Simulation summary

crystal	case	method	remark	result
otherwise Cl-saturated Ge(001)(2×1)	reaction SiHCl3(g) → SiCl3* + H* (dissociative adsorption) at the two atoms of one dimer (bare Ge and bare Ge), lateral cell area of 2.56 nm²	r2SCAN+rVV10	this method missed its lab check on barriers	E_a from the adsorbed state 1.00 eV; ΔE_TS with reactants at infinite separation as reference 0.32 eV; activation energy of the reverse reaction 1.93 eV; overall reaction barrier, maximum energy rise from any state to a subsequent state 1.00 eV
Si(111) with a monolayer of H (one on each outermost Si atom)	etch step (*Si)GeF3 → *SiF + GeF2(g) (GeF2 leaving), 1.15 nm² slab model	r2SCAN+rVV10	this method missed its lab check on barriers	activation energy barrier 1.15 eV
ZnF2(110)	ligand transfer F* + Zn(CH3)2 → CH3* + ZnF(CH3), which hands CH3 to a top Zn atom (originally bonded to 5 F), 1.65 nm² cell	ωB97M-V//r2SCAN+rVV10	r2SCAN+rVV10 missed its lab check on barriers	E_a from the adsorbed state 0.15 eV; saddle-point energy relative to the separated reactants -0.60 eV; E_a,rev (from the adsorbed products) 0.09 eV; overall activation energy with desorption included, taken as the largest climb from any state to a later one 1.96 eV
amorphous Ta2O5 with 4.7 OH per nm²	reaction O-H* + O-TaCl4* → (O)2TaCl3* + HCl (later ligand exchange; following O-H* + TaCl5 → O-TaCl4* + HCl; the grafted Ta is bonded to one O of the surface; one surface proton has also moved), 1.27 nm² cell	HSE06-D3(BJ)//r2SCAN+rVV10	r2SCAN+rVV10 missed its lab check on barriers; may be largely strain; one patch of a glass that a learned potential made	activation energy barrier (E_a) 0.86 eV; activation energy of the reverse reaction starting from the adsorbed products 0.22 eV
a-SiC:H (42 at.% H, Si40C44H60)	reaction Si-C + H2S → Si-SH + H-C of one molecule with one Si-C bond, at the bond with the most stable TS found	rev-vdW-DF2 on r2SCAN+rVV10 geometries	barely checked against measurements; the glass is a bond-switching model; probably about 0.2 eV too low, to judge by coupled cluster on molecules	activation energy relative to the molecule's lowest-energy state next to the bond 1.00 eV
α-cristobalite SiO2 cut along the (101) plane and hydroxylated to 4.9 Q³ Si–OH groups per nm²	etch step (*O)ZrF3 + HCl(g) → *OH + ZrClF3(g) (HCl breaking the last Zr-O back bond; once the site has reacted with 2 HF; Zr in place of the reacting Si atom; the site also has a dative bond to *OH), 1.63 nm² slab model	HSE06-D3(BJ)//r2SCAN+rVV10	r2SCAN+rVV10 missed its lab check on barriers	E_a (from the adsorbed state) 0.40 eV; saddle-point energy relative to the separated-reactant asymptote 0.12 eV; reverse barrier height measured from the adsorbed product state 0.41 eV; effective barrier (largest energy rise from an earlier to a later state along the pathway, including desorption) 1.40 eV
hydroxylated monoclinic ZrO2 (-111) with a bridging OH density of 4.5 nm⁻²	reaction O-Ti(NMe2)3* + H2O → O-Ti(NMe2)2(OH)* + HNMe2 (co-reactant's ligand exchange; following O-H* + Ti(NMe2)4 → O-Ti(NMe2)3* + HNMe2; the grafted Ti is bonded to two O of the surface), lateral cell size 1.33 nm²	r2SCAN+rVV10	this method missed its lab check on barriers; a higher saddle may lie on the way; a lower path may exist; the barrier may be largely the molecule's release from another site	activation energy E_a measured from the adsorbed state 1.41 eV; saddle-point energy relative to the reactant asymptote 0.21 eV; E_a,rev (from adsorbed products) 0.70 eV
diamond(001) (2×1), H-covered apart from the site	reaction NH3(g) → NH2* + H* (dissociative adsorption) at the two atoms of one dimer (bare C and bare C), lateral cell area of 1.01 nm²	RPBE//r2SCAN+rVV10	r2SCAN+rVV10 missed its lab check on barriers	E_a from the adsorbed state 0.90 eV; ΔE_TS with reactants at infinite separation as reference 0.89 eV; activation energy of the reverse reaction 2.95 eV
amorphous In2O3	reaction In-O + H2S → In-SH + H-O of one molecule with one In-O bond, at one 2.1 Å bond picked as typical, with the attacked In bonded to 5 O, and the leaving O to 4 In at angles of 99°, 106° and 126° to the bond	r2SCAN on r2SCAN+rVV10 geometries	barely checked against measurements; a learned potential made the glass; other bonds change too; probably about 0.2 eV too low, to judge by coupled cluster on molecules; the search is unsure in glasses with a metal	activation energy relative to the molecule's lowest-energy state next to the bond 0.17 eV
α-Al2O3(1-102) fluorinated to 8.2 terminal F and 8.2 bridging F per nm²	etch step *AlF + *O + HF(g) + H2O(g) → *AlF-F + *O-H + H2O(g), where F is shared with Al (HF splitting its H-F bond over AlF and O, with H2O as the proton's relay), at a site with one Al that starts bonded to O at 1.83, O at 1.85, O at 1.88, O at 1.94, O at 2.00 and F at 1.93 Å, 1.22 nm² cell	RPBE//r2SCAN+rVV10	not checked against measurements; a barrierless path may exist; a better way to the gas may need less; a higher saddle may lie on the way; no saddle was found; other bonds change too; the surface is metastable, as it has a lower form	reaction barrier relative to the initial structure of the pathway 2.89 eV
clean germanium (001) surface with a 2×1 reconstruction	reaction Ga (second layer) + Ge (top layer) → Ga (top layer) + Ge (second layer) (direct exchange between the top two layers; the two bonded atoms swap places directly, with no adatom or vacancy to help), lateral cell area of 2.56 nm²	HSE06-D3(BJ)//r2SCAN+rVV10	not checked against measurements; its electronic state is in doubt	energy barrier from a local minimum to a saddle point, largest along the path 1.26 eV; backward barrier, largest climb from a minimum to a saddle 1.52 eV
otherwise bare β2(2×4)-reconstructed GaAs(001) surface	reaction AsH3(g) + Cl* → AsH2* + HCl(g) (exchange with a surface group; the molecule's H atom bonds to the surface group's Cl atom, and the rest of the molecule stays on the surface) at a surface Ga atom at the trench's edge, neighbouring As atom carrying H, lateral cell area 2.55 nm²	r2SCAN+rVV10	not checked against measurements	E_a from the adsorbed state 1.90 eV; ΔE_TS with reactants at infinite separation as reference 1.16 eV; activation energy of the reverse reaction starting from the adsorbed products 1.08 eV
Si0.5Ge0.5(100)-(2×1) with one F per dimer atom	etch step F2(g) → F (on a further Ge) + F (on a further Si), with the surface's Si-Ge and Ge-F parted, and Ge-F formed (the first reaction of F2 near the Si-Si back bond of (*Si)SiF3; once the site has reacted with 2 F2), near the site: one Si atom starts bonded to Si at 2.34, Si at 2.36, Si at 2.38, Ge at 2.40 Å, 1.22 nm² cell	r2SCAN+rVV10	this method missed its lab check on barriers; another bond may react more easily; one random arrangement of the alloy; the saddle may be that of another motion	E_a from the adsorbed state 0.05 eV; saddle-point energy relative to the separated reactants -0.18 eV; activation energy of the reverse reaction 5.93 eV; overall activation energy, taken as the largest climb from any state to a later one 0.05 eV
hydroxylated monoclinic HfO2(-111) with 2.3 terminal and 2.3 bridging OH/nm²	reaction O-H* + O-Zr(C5H5)(NMe2)2* → (O)2Zr(C5H5)(NMe2)* + HNMe2 (later ligand exchange; following O-H* + ZrCp(NMe2)3 → O-Zr(C5H5)(NMe2)2* + HNMe2; the grafted Zr is bonded to two O of the surface), lateral cell area of 1.31 nm²	ωB97M-V//r2SCAN+rVV10	r2SCAN+rVV10 missed its lab check on barriers; a higher saddle may lie on the way	activation energy barrier (E_a) 1.36 eV; activation energy of the reverse reaction starting from the adsorbed products 0.49 eV; overall reaction barrier, maximum energy rise from any state to a subsequent state, including product desorption 1.55 eV
clean (110) face of GaSb	reaction As(CH3)3(g) → As(CH3)2* + CH3* (dissociative adsorption; As(CH3)2 goes to the Sb atom and CH3 to the Ga atom) at two bonded surface atoms (bare Ga and bare Sb), lateral cell area of 1.58 nm²	HSE06-D3(BJ)//r2SCAN+rVV10	r2SCAN+rVV10 missed its lab check on barriers; a lower path may exist; one fragment hasn't reached its own site	E_a from the adsorbed state 2.56 eV; ΔE_TS with reactants at infinite separation as reference 1.18 eV
bare (10-10) surface of β-Si3N4	etch step HF(g) → F (on 1 Si) + H (on 1 N), with the surface's N-Si parted (HF splitting its H-F bond, starting over Si and N), 1.32 nm² slab model	r2SCAN+rVV10	not checked against measurements	E_a (from the adsorbed state) 0.07 eV; saddle-point energy relative to the separated-reactant asymptote -0.64 eV; reverse barrier height 2.11 eV